Simulation summary

## one Ta atom on free-standing pristine monolayer 1T-SnS2
HSE06+rVV10 on r²SCAN+rVV10 geometries results
remark: the same calculation in r2SCAN+rVV10 missed its lab check; may not be converged
transition-state energy relative to the isolated atom, for passage through the sheet: -5.07 eV

## single Mo atom on free-standing ML 1T-PtSe2 with a top-bottom Se vacancy pair at the shortest possible separation
HSE06+rVV10 on r²SCAN+rVV10 geometries results
remark: the same calculation in r2SCAN+rVV10 missed its lab check; may not be converged
transition-state energy relative to the isolated atom, for passage through the sheet: -3.56 eV
transition-state energy for passing through the sheet, relative to an adatom on the pristine sheet: -1.99 eV

## 1T-SnS2 monolayer, free-standing, with one top-side S point vacancy and one Cr atom
HSE06+rVV10 on r²SCAN+rVV10 geometries results
remark: the same calculation in r2SCAN+rVV10 missed its lab check
transition-state energy relative to the isolated atom, for passage through the sheet: -1.36 eV
transition-state energy for passing through the sheet, relative to an adatom on the pristine sheet: 1.44 eV

## 1T-PtSe2 monolayer, free-standing, with one top-side Se point vacancy and one Y atom
RPBE on r²SCAN+rVV10 geometries results
remark: the same calculation in r2SCAN+rVV10 missed its lab check
transition-state energy relative to the isolated atom, for passage through the sheet: -3.95 eV
transition-state energy for passing through the sheet, relative to an adatom on the pristine sheet: -0.42 eV